Bi3SbTe6 [R-3m], Se on Te's site, an ordered alloy, on the 3a site with 6 Bi neighbours at a mean 3.26 Å; DD-RSH-CAM; distance from the Se atom to its nearest neighbour, Bi (charge 0) 3.15 Å; displacement of the Se atom from the lattice site (charge 0) 0.00 Å